Calculated properties

| compound | symmetry | case | theory | remark | result |
|---|---|---|---|---|---|
| fluorinated monoclinic HfO2(-111), with 18.3 F per nm² | - | one impact of a neutral 50 eV Xe atom, incident along the normal, aimed at a point 0.1 Å from the highest Hf atom, on a line that passes 0.54 Å from F 1.8 Å above the top and 0.10 Å from Hf at the top, slab at 0 K | r2SCAN molecular dynamics | one trajectory, not a mean | Xe projectile depth at deepest penetration (from the topmost host atom, positive downward) -1.43 Å; smallest projectile–F internuclear distance during the collision 1.77 Å; smallest projectile–Hf internuclear distance during the collision 1.94 Å; smallest projectile–O internuclear distance during the collision 2.39 Å; largest recoil energy imparted to any one oxygen atom of the target 1.49 eV; largest recoil energy imparted to any one hafnium atom of the target 18.41 eV |
| gaseous TaHCl4 | - | name: tetrachlorohydridotantalum | binary-encounter-Bethe (BEB) theory on G0W0 levels//ωB97X-D3(BJ) | not checked against measurements | electron-impact TICS at 12 eV 0.151 Å²; electron-impact TICS at 15 eV 2.27 Å²; electron-impact TICS at 20 eV 7.04 Å²; electron-impact TICS at 30 eV 13.0 Å²; electron-impact TICS at 50 eV 17.5 Å²; electron-impact TICS at 70 eV 18.2 Å² |
| zirconium diboride | P6/mmm, no. 191 | Rh impurity, chemical potentials bounded by the elemental phases or spontaneous vacancy formation, competing compounds not considered | RPBE on r2SCAN geometries | the same calculation in r2SCAN missed its lab check; may not be converged with the cell's size; this route is in doubt | activation energy for Zr-vacancy-mediated diffusion at equilibrium under Zr-rich conditions, referenced to the most stable site 11.00 eV; B-rich equilibrium activation enthalpy of diffusion via V_Zr, with its most stable site as the zero of energy 6.14 eV |
| adsorbate-free Ru(0001) | - | band of the W-Cl stretch of Cl bonded to Ru and W (one mode per cell) at the reacting site after the step WCl4* → WCl3* + Cl* (earlier: WCl5 dissociates at its bond to Cl), supercell cross-section 1.0 nm² | rev-vdW-DF2 | such values missed their lab check in r2SCAN+rVV10; the product may have lower forms | ν̃_harm 314 cm⁻¹ |
| rock salt GaN with Be on 12.5% of the cation sites and Ti on 12.5% of the cation sites | - | stress-free, one quasi-random Ga36Be6Ti6N48 cell | r2SCAN+rVV10 | not checked against measurements | lattice parameter a 4.209 Å |
| amorphous In-Zn oxide (In:Zn = 1:2) | - | O atom (bonded to 4 Zn; 3.60 Å from the defect) at interstitial H (charge +1; as a hydroxyl; nearest metals Zn at 2.4 Å, Zn at 2.4 Å, Zn at 2.5 Å, Zn at 2.6 Å and In at 2.8 Å) | LAK on r2SCAN geometries | such values missed their lab check; a learned potential made the glass | ¹⁷O quadrupolar coupling constant C_Q 2.00 MHz |
| underdense amorphous InGaZnO4 of density 5.24 g/cm³ | - | Ga atom (neighbours O at 1.80 and 1.83 Å; H at 1.90 Å; nearest metal Zn at 2.83 Å; 1.9 Å from the defect) with the most spin in its sphere at an O vacancy holding one H (charge 0; as H on metal; the missing O was bonded to 2 Ga and 1 Zn; nearest metals Ga at 2.1 Å, Ga at 2.5 Å, Zn at 2.7 Å, Ga at 3.4 Å and In at 3.4 Å) | HSE06 on r2SCAN geometries | not checked against measurements; a learned potential made the glass; this method's Ga and In couplings were 30 to 70% too small in two measured radicals; the isotropic part lacks core polarization; this form is never the stable one in HSE06 | isotropic ⁶⁹Ga hyperfine interaction A_iso 3485 MHz; ⁶⁹Ga principal HFCC (smallest in magnitude) 3406 MHz; principal value of A(⁶⁹Ga) with the second-largest magnitude 3408 MHz; ⁶⁹Ga hyperfine tensor eigenvalue of greatest magnitude 3643 MHz |
| zincblende aluminum phosphide | F-43m, no. 216 | niobium dopant on an aluminum site | HSE06 | less sure for a partly filled d or f shell | (+2/+1) thermodynamic transition level above the valence band edge 0.33 eV; (+2/+1) thermodynamic transition level below the conduction band edge 1.95 eV; (+1/0) thermodynamic transition level above the valence band edge 1.00 eV; (+1/0) thermodynamic transition level below the conduction band edge 1.28 eV |
| gaseous P(NEtMe)2(OH) | - | name: bis(ethylmethylamino)(hydroxy)phosphine | binary-encounter-Bethe (BEB) theory on G0W0 levels//ωB97X-D3(BJ) | not checked against measurements | incident electron energy at maximum ionization cross section 74 eV |
| Zn on Si's site near the interface of amorphous SiO2 on amorphous InGaZnO4 | - | 2.1 Å into the amorphous SiO2 from interface 2, at a site bonded to 4 O | HISS | one site in one model; a metastable level in HSE06; includes a wider rearrangement of the stack; not converged with the cell's size; the same calculation in HSE06 missed its lab check | -1/-2 trap level above the valence band edge of amorphous InGaZnO4 2.28 eV |
| interstitial C near the interface of nitrided SiO2 on the polar faces of 4H-SiC | - | 5.6 Å into the amorphous SiO2 from interface 1, the Si face, (0001), of 4H-SiC against nitrided SiO2, bonded to 1 O + 1 Si at charge +2, bonded to 1 O + 2 Si at charge -1, Fermi level at the VBM of 4H-SiC, against graphite | HSE06 | one site in one model; includes a wider rearrangement of the stack; not checked against measurements | defect formation energy in charge state +1 4.50 eV; defect formation energy in charge state 0 4.33 eV; defect formation energy in charge state -1 7.51 eV |
| fluorinated In2O3(111) surface of the bixbyite phase at a F coverage of 3.4 nm⁻² | - | ligand transfer F* + AlH(CH3)2 → H* + AlF(CH3)2, which hands H to a top In atom (originally bonded to 3 O and 3 F), 1.78 nm^2 surface supercell | RPBE//r2SCAN+rVV10 | r2SCAN+rVV10 missed its lab check on barriers; a higher saddle may lie on the way; a lower path may exist; the barrier may be largely the molecule's release from another site; the reagent may bind far more strongly at the surface's O | activation energy E_a, referenced to the adsorbed state 1.01 eV; E_a,overall (largest rise from any state to a later one, incl. desorption) 1.01 eV |
| Cu-doped ZnTe (F-43m, 6.25% of Zn sites substituted, 1.1×10²¹ cm⁻³) | - | regular array of uncharged dopant atoms, r2SCAN+rVV10-optimized cell of the undoped host, spin-orbit effects omitted | r2SCAN | not checked against measurements | Fermi-surface spectral weight of the unfolded band 67 %; Cu band character at E_F 19 %; Fermi-surface band character from the original atom on the dopant site, before substitution 1.1 % |
| transition structure of the aqueous acid hydrolysis (H3O⁺) of In-N in the InF2(H2O)-NHIn(OH)2(H2O) model cluster of InN | - | 3 further explicit waters, etchant at 1 mol/L, hydrolysis; at this point: In-N breaks and H transfer | ωB97M-V/SMD//B3LYP-D4 | - | In-N Wiberg bond order (bond to the leaving group) 0.12; IAO-derived charge of the indium center 1.64 e; intrinsic atomic orbital (IAO) charge of the departing nitrogen -1.02 e |
| TiN(111), with a full layer of O in the places of the next N | - | one impact of a neutral 25 eV Ar atom, incident along the normal, on a line that passes 0.46 Å from O 0.9 Å above the top and 1.34 Å from Ti at the top, slab at 0 K, depths below the host's highest atom, negative above it | r2SCAN molecular dynamics | one trajectory, not a mean | depth coordinate of the projectile at time 68.5 fs -1.50 Å; depth coordinate of the projectile at time 93.5 fs -2.13 Å; depth coordinate of the projectile at time 113.1 fs -2.76 Å; depth coordinate of the projectile at time 132.7 fs -3.43 Å; depth coordinate of the projectile at time 151 fs -4.09 Å; depth coordinate of the projectile at time 169.3 fs -4.77 Å |
| Mg-Zr co-doped h-BN-like GaN (8.33% Mg, 8.33% Zr of cation sites), constrained to be planar | - | lattice-matched in plane to wurtzite (0001), biaxially strained by +2%, one SQS supercell (Ga40Mg4Zr4N48) | LDA | not checked against measurements | relative energy (wurtzite film = 0) 334.0 meV per formula unit |